Calculated properties

formula; case; method; remark; barrier to hop into a neighbouring Ta vacancy [eV]
Re on Ta's site in amorphous Ru50Ta50; mean over sites; RPBE on r2SCAN geometries; "not checked against measurements; a learned potential made the glass; only 2 sites gave a value; sites were chosen for an easy hop of the host's atom"; 1.58
Ta-site Si in amorphous Ta50C25N25; averaged over the different sites; r2SCAN; "not checked against measurements; a learned potential made the glass; some hops don't start from their lowest state; sites were chosen for an easy hop of the host's atom"; 0.31